According to PBEsol, Zr6AlSb (C2/m) (-1% biaxial strain in the (001) plane) has a density of states within about 0.2 eV of the Fermi level of 1.115 states/eV per atom, an energy relative to the unstrained cell of 1.475 meV/atom and a mean in-plane stress, positive in tension of -0.924 GPa.
At the r²SCAN level, InSn3 (Fm-3m) (+0.8% uniaxial strain along [111]) shows a density of states within about 0.2 eV of the Fermi level of 0.573 states/eV per atom, an energy relative to the unstrained cell of 0.198 meV/atom and a uniaxial stress, positive in tension of -0.052 GPa.
According to SCAN, AgInPCl (P-6m2) has a density of states within about 0.2 eV of the Fermi level of 0.482 states/eV per atom and a mean Fermi velocity of 5.562 10⁵ m/s.
At the r²SCAN level, L12 LaPb3 (Pm-3m) (remark: doubtful) shows a density of states within about 0.2 eV of the Fermi level of 0.581 states/eV per atom and a mean Fermi velocity of 5.752 10⁵ m/s.
According to PBE, CrSi (P213) has a density of states within about 0.2 eV of the Fermi level of 1.063 states/eV per atom.
According to PBE, Co4HfTaSi4 (Cmmm) has a density of states within about 0.2 eV of the Fermi level of 0.488 states/eV per atom.
At the LDA level, manganese iridium mercury germanide (Mn2Ir4HgGe) (R-3m) (under biaxial strain of +1.5% in the (0001) plane) shows a density of states within about 0.2 eV of the Fermi level of 0.641 states/eV per atom, a spin polarisation near the Fermi level of 85.73 % and a largest spin moment on one atom of 3.345 μB.
At the r²SCAN level, half-Heusler ErNiBi (F-43m) shows a density of states within about 0.2 eV of the Fermi level of 0.553 states/eV per atom, a mean Fermi velocity of 1.154 10⁵ m/s, a spin polarisation near the Fermi level of -81.58 % and a largest spin moment on one atom of 2.846 μB.
According to PBE, B2 NdCd (under biaxial strain of +1% in the (110) plane) has a density of states within about 0.2 eV of the Fermi level of 1.793 states/eV per atom, a mean Fermi velocity of 2.217 10⁵ m/s, a spin polarisation near the Fermi level of 68.37 % and a largest spin moment on one atom of 3.797 μB.
According to PBEsol, ordered GaSb0.5As0.5 (R3m) (remark: doubtful) has a density of states within about 0.2 eV of the Fermi level of 0.029 states/eV per atom.
At the AM05 level, the In-Sn compound InSn (P63/mmc) shows a density of states within about 0.2 eV of the Fermi level of 0.533 states/eV per atom.
According to AM05, NiAg3 (Pm-3m) (on the lattice of PtAg3) (remark: doubtful) has a density of states within about 0.2 eV of the Fermi level of 0.531 states/eV per atom and a mean Fermi velocity of 4.710 10⁵ m/s.
At the r2SCAN+rVV10 level, TiWAl2 (P4/mmm) (remark: doubtful) shows a density of states within about 0.2 eV of the Fermi level of 0.661 states/eV per atom and a mean Fermi velocity of 3.385 10⁵ m/s.
According to LDA, the La-Ir compound LaIr5 (P6/mmm) (same cell size and shape as LaCu5) has a density of states within about 0.2 eV of the Fermi level of 1.093 states/eV per atom.
At the PBE level, ordered Ta0.8Nb0.2C (R-3m) (under biaxial strain of -0.5% in the (0001) plane) shows a density of states within about 0.2 eV of the Fermi level of 0.351 states/eV per atom, an energy relative to the unstrained cell of 1.086 meV/atom and a mean in-plane stress, positive in tension of -3.060 GPa.
At the PBE level, BaAu2Se2 (I4/mmm) (remark: doubtful) shows a density of states within about 0.2 eV of the Fermi level of 0.045 states/eV per atom.
According to PBEsol, the Th-Al compound ThAl (Cmcm) (under uniaxial strain of +3.6% in the [100] direction) has a density of states within about 0.2 eV of the Fermi level of 0.990 states/eV per atom, a mean Fermi velocity of 3.567 10⁵ m/s, an energy relative to the unstrained cell of 5.736 meV/atom and a uniaxial stress, positive in tension of 2.177 GPa.
According to PBE, Al2 As1 B2 N3 (Amm2) has a density of states within about 0.2 eV of the Fermi level of 0.128 states/eV per atom.
At the MS2 level, the Nb-Ag compound NbAg (P4/nmm) shows a density of states within about 0.2 eV of the Fermi level of 0.769 states/eV per atom and a mean Fermi velocity of 4.101 10⁵ m/s.
According to PBE, MoMn5Ir2 (Amm2) (+1.6% biaxial strain in the (010) plane, other dimensions held) has a density of states within about 0.2 eV of the Fermi level of 1.187 states/eV per atom.
At the r²SCAN level, Cd1 Cl1 Ge1 P1 (P3m1) (same cell size and shape as CdSnPCl) shows a density of states within about 0.2 eV of the Fermi level of 0.264 states/eV per atom.
According to LAK, cubic perovskite SrNbO3 (Pm-3m) has a density of states within about 0.2 eV of the Fermi level of 0.240 states/eV per atom.
At the PBE+D3(BJ) level, simple cubic antimony (at 1 GPa) (remark: doubtful) shows a density of states within about 0.2 eV of the Fermi level of 0.464 states/eV per atom.
According to LDA (VWN), S1 Se1 Sn1 (R3m) (same cell size and shape as WSSe) has a density of states within about 0.2 eV of the Fermi level of 0.589 states/eV per atom and a mean Fermi velocity of 7.230 10⁵ m/s.
At the PBEsol level, CoPt3Si4 (Pm) (+4.5% shear strain between [010] and [001]) shows a density of states within about 0.2 eV of the Fermi level of 0.267 states/eV per atom, an energy relative to the unstrained cell of 10.10 meV/atom and a shear stress of 5.155 GPa.
At the SCAN level, hexagonal close-packed zinc shows a density of states within about 0.2 eV of the Fermi level of 0.169 states/eV per atom and a mean Fermi velocity of 14.93 10⁵ m/s.
At the vdW-DF level, rock-salt zirconium nitride (under biaxial strain of +4.5% in the (110) plane, other dimensions fixed) shows a density of states within about 0.2 eV of the Fermi level of 0.386 states/eV per atom, a mean Fermi velocity of 8.871 10⁵ m/s, an energy relative to the unstrained cell of 77.53 meV/atom and a mean in-plane stress, positive in tension of 19.84 GPa.
At the PBE level, cadmium chromium selenide (CdCrSe2) (R3m) (under uniaxial strain of +2% in the [11-20] direction) shows a density of states within about 0.2 eV of the Fermi level of 0.525 states/eV per atom, a mean Fermi velocity of 3.024 10⁵ m/s, a spin polarisation near the Fermi level of 100 % and a largest spin moment on one atom of 3.965 μB.
At the PBE level, manganese(II) sulfide (P63/mmc) (at 10 GPa) (remark: doubtful) shows a density of states within about 0.2 eV of the Fermi level of 0.359 states/eV per atom.
According to LDA, lanthanum nickel tin oxide (La2NiSnO6) (P4/mmm) has a density of states within about 0.2 eV of the Fermi level of 0.150 states/eV per atom and a spin polarisation near the Fermi level of 3.06 %.
At the r2SCAN+D4 level, rock-salt lanthanum monosulfide (Fm-3m) (at 3 GPa) shows a density of states within about 0.2 eV of the Fermi level of 0.524 states/eV per atom and a mean Fermi velocity of 7.545 10⁵ m/s.
According to LDA, the Ni-Cu compound NiCu7 (Cmmm) (at 8 GPa) has a density of states within about 0.2 eV of the Fermi level of 0.363 states/eV per atom.